1. ordered Zn₀.₇₅Hg₀.₂₅S (#156): r2SCAN meta-GGA CBM effective mass 0.17 m_e
2. GaN (#194): rev-vdW-DF2 CBM effective mass 0.19 m_e [expt.: GaN (wurtzite, P63mc): electron mass = 0.2 m_e (at band edge)]
3. Mg3SeTe2 (P3m1): GLLB-SC CBM effective mass 0.24 m_e
4. PbHgS₂ (#156): PW91 CBM effective mass 0.20 m_e
5. AlB₃N₄ (#44): PBE+D3(BJ) CBM effective mass 0.67 m_e
6. ordered Sn₁.₅Ge₁.₅N₄ (#174), -1% uniaxial strain along [1-100]: DFT (PBEsol) (remark: doubtful: the differences between the cells may be largely numerical noise or rounding) CBM effective mass 0.16 m_e
7. portlandite (CaH₂O₂), +0.75% biaxial strain in the (0001) plane: rSCAN CBM effective mass 0.49 m_e
8. 3R-MoS2 (R3m), -0.5% biaxial strain in the (0001) plane: r2SCAN meta-GGA CBM effective mass 0.59 m_e [expt.: MoS2 (P63/mmc): electron mass = 0.85 m_e (approximate, electron-doped surface layer, density of order 1e13 cm-2, ARPES)]
9. ordered Sn₀.₇₅Ge₀.₂₅O₂ (#47), +0.75% shear strain between [001] and [010]: DFT (PBE) CBM effective mass 0.16 m_e
10. YLiOSe (#156): DFT (PBE) CBM effective mass 0.83 m_e
11. Sr₂TiSnO₆ (#87): GLLB-SC CBM effective mass 0.68 m_e
12. GaAl₂N₃ (#8), -3.6% uniaxial strain along [100]: GLLB-SC CBM effective mass 0.29 m_e
13. GeTiO₄ (#216): r2SCAN meta-GGA CBM effective mass 4.05 m_e
14. Bi2Te2S, sheet: r2SCAN meta-GGA CBM effective mass 0.11 m_e
15. CSiO4 (Imm2): DFT (PBEsol) CBM effective mass 0.69 m_e
16. Ag2TaNbO6 (C2): DFT (PBE) CBM effective mass 0.74 m_e
17. ordered Hf₀.₇₅Zr₀.₂₅S₁.₂₅Se₀.₇₅ (#6), +4.5% uniaxial strain along [100], other dimensions held: PBE+D3(BJ) CBM effective mass 0.51 m_e
18. Ge3Si3N8 (R3), -1.5% uniaxial strain along [0001]: DFT (PBEsol) CBM effective mass 0.38 m_e
19. ordered Ga₀.₅Al₀.₅P (#26): DFT (PBE) CBM effective mass 0.32 m_e
20. cubic PbTiO3 (Pm-3m): mBJ (remark: doubtful) CBM effective mass 0.87 m_e
21. BaMgTe2O7 (Ama2), +3% uniaxial strain along [100]: r2SCAN meta-GGA CBM effective mass 1.04 m_e
22. ordered KTa₀.₅Nb₀.₅O₃ (#123), +5.4% shear strain between [001] and [100]: r2SCAN+D3(BJ)-ATM (remark: doubtful) CBM effective mass 0.43 m_e
23. ordered Sn₀.₂₅Ge₀.₇₅Se (#6): DFT-LDA CBM effective mass 0.21 m_e
24. ordered Ga₀.₁₂₅Al₀.₈₇₅N (#8): PBEsol+D3 CBM effective mass 0.29 m_e